Computed values

r2SCAN + SOC run on C2H5Cl (#14) finished: band gap Eg including spin-orbit coupling (r2SCAN) = 6.04 eV
r2SCAN + SOC run on scandium tellurite (Sc2(TeO3)3) (#176) finished: band gap Eg including spin-orbit coupling (r2SCAN) = 4.24 eV
r2SCAN + SOC run on C17H9ClN2O2 (#2) finished: band gap Eg including spin-orbit coupling (r2SCAN) = 2.59 eV
r2SCAN + SOC run on Rb4PbMg3F12 (Im-3m) finished: band gap Eg including spin-orbit coupling (r2SCAN) = 5.26 eV
r2SCAN + SOC run on Li2P2Se6 (C2/m) finished: band gap Eg including spin-orbit coupling (r2SCAN) = 1.36 eV
r2SCAN + SOC run on C6H14N8O4S2 (#15) finished: band gap Eg including spin-orbit coupling (r2SCAN) = 3.67 eV
r2SCAN + SOC run on C4H6K2MoO11 (#4) finished: band gap Eg including spin-orbit coupling (r2SCAN) = 3.24 eV
r2SCAN + SOC run on ordered Cd0.5Zn0.5O (#33) finished: band gap Eg including spin-orbit coupling (r2SCAN) = 0.46 eV
r2SCAN + SOC run on Ag2BaTe2Se6 (#2) finished: band gap Eg including spin-orbit coupling (r2SCAN) = 0.66 eV
r2SCAN + SOC run on SrTiF6 (R-3) finished: band gap Eg including spin-orbit coupling (r2SCAN) = 5.56 eV
r2SCAN + SOC run on ReK2OBr5 (#107) finished: band gap Eg including spin-orbit coupling (r2SCAN) = 0.94 eV
r2SCAN + SOC run on Ca2YbSb2 (P-3m1) finished: band gap Eg including spin-orbit coupling (r2SCAN) = 0.00 eV
r2SCAN + SOC run on PdBaO3 (#166) finished: band gap Eg including spin-orbit coupling (r2SCAN) = 0.69 eV
r2SCAN + SOC run on AuLi3Na2O4 (#12) finished: band gap Eg including spin-orbit coupling (r2SCAN) = 2.48 eV
r2SCAN + SOC run on Zn2Li3SbO6 (#12) finished: band gap Eg including spin-orbit coupling (r2SCAN) = 3.38 eV
r2SCAN + SOC run on C10H6O2N2F6 (#2) finished: band gap Eg including spin-orbit coupling (r2SCAN) = 3.26 eV
r2SCAN + SOC run on ThLiKTe3 (#63) finished: band gap Eg including spin-orbit coupling (r2SCAN) = 1.76 eV
r2SCAN + SOC run on C12H14Cl2N6O4 (#2) finished: band gap Eg including spin-orbit coupling (r2SCAN) = 2.60 eV
r2SCAN + SOC run on Ge3As2P (#12) finished: band gap Eg including spin-orbit coupling (r2SCAN) = 0.67 eV
r2SCAN + SOC run on indium sesquioxide (In2O3) (#194) finished: band gap Eg including spin-orbit coupling (r2SCAN) = 1.25 eV [expt.: In2O3 (bixbyite): band gap 2.9 eV (direct, dipole-forbidden)]
r2SCAN + SOC run on Cu2TeCl6 (#148) finished: band gap Eg including spin-orbit coupling (r2SCAN) = 1.39 eV
r2SCAN + SOC run on PbCaSr2Br8 (#10) finished: band gap Eg including spin-orbit coupling (r2SCAN) = 3.36 eV
r2SCAN + SOC run on Sn2FrCl5 (#140) finished: band gap Eg including spin-orbit coupling (r2SCAN) = 3.25 eV
r2SCAN + SOC run on FrSbO3 (#148) finished: band gap Eg including spin-orbit coupling (r2SCAN) = 3.24 eV
r2SCAN + SOC run on Sc2CaPo4 (#10) finished: band gap Eg including spin-orbit coupling (r2SCAN) = 0.00 eV
r2SCAN + SOC run on Ac2CeCaP4 (#10) finished: band gap Eg including spin-orbit coupling (r2SCAN) = 0.25 eV
r2SCAN + SOC run on CuAsO2 (#5) finished: band gap Eg including spin-orbit coupling (r2SCAN) = 2.17 eV
r2SCAN + SOC run on NiFr2H4 (#136) finished: band gap Eg including spin-orbit coupling (r2SCAN) = 1.98 eV
r2SCAN + SOC run on ThLi5P3 (#63) finished: band gap Eg including spin-orbit coupling (r2SCAN) = 0.52 eV
r2SCAN + SOC run on AlGeI (#63) finished: band gap Eg including spin-orbit coupling (r2SCAN) = 0.67 eV
r2SCAN + SOC run on ZrTl2Se3 (#11) finished: band gap Eg including spin-orbit coupling (r2SCAN) = 0.54 eV
r2SCAN + SOC run on Ba4PCl5 (#71) finished: band gap Eg including spin-orbit coupling (r2SCAN) = 1.83 eV